First-principles data

* HfCoYN3 (space group C2/m): r²SCAN ρ_calc 8.58 g cm⁻³, cohesive energy per atom 6.14 eV/atom
* InScPt2Te5 (space group C2/m), nonmagnetic calculation: r²SCAN+rVV10 ρ_calc 8.36 g cm⁻³, cohesive energy per atom 4.22 eV/atom, total density of states (TDOS) at EF 0.232 per eV per atom
* GaZnMn6Nb2Zr2 (space group P-3m1): r²SCAN maximum local magnetic moment 3.25 μ_B, saturation magnetic polarisation Js 0.00 T, absolute DOS spin polarization at EF 0.00 %, magnetic energy difference ΔE = E_other − EFM (lowest-energy other order) -114 meV per magnetic atom
* RbB4CN3 (space group P-6m2): r²SCAN+rVV10 total magnetic moment per atom 0.00 μB per atom
* Be2CON2 (space group Pmc2_1): r²SCAN+rVV10 ρ_calc 2.85 g cm⁻³, formation energy with respect to competing phases 24 meV atom⁻¹, cohesive energy per atom 6.07 eV/atom
* Bi4Ni3Hf3 (space group I-43d): HSE computed E_gap 0.81 eV
* CoMnLiSb (space group F-43m): r²SCAN atomic volume 13.7 Å3/atom
* cubic ruthenium ditelluride: the RPA on a reaction (on r²SCAN's orbitals) random-phase approximation (RPA) energy to liberate solid tellurium 0.64 eV per Te atom
* LiMnFeO3 (space group Cm): r²SCAN+U elastic shear modulus 35 GPa, elastic modulus 94 GPa
* Mn3GeC (space group Cmcm): r²SCAN B0 127 GPa
* Ni18O19H2 (space group R-3m): r²SCAN+U+rVV10 total magnetic moment per atom 0.00 μB per atom
* Y2ZrO5 (space group Pnma): HSE computed E_gap 4.70 eV
* FeMn2Se3 (space group P4/nmm), (001) surface: r²SCAN E_surf 0.11 J/m2
* Cr3CAs (space group Cmcm), double counting: fixed, bands: pbesol, kelvin: 600: PBEsol+DMFT at 600 K with a fixed double counting percentage of magnetic-ion-derived states at the poorer edge of the DMFT gap Eg, reported as 0 if Eg is zero or set by a wide band 0.00 %
* Al2MgSe4 (space group I-4): r²SCAN+rVV10 ρ_calc 3.72 g cm⁻³, formation energy with respect to competing phases -20 meV atom⁻¹, cohesive energy per atom 4.02 eV/atom
* MoTaKO6 (space group P4bm): r²SCAN+rVV10 total magnetic moment per atom 0.00 μB per atom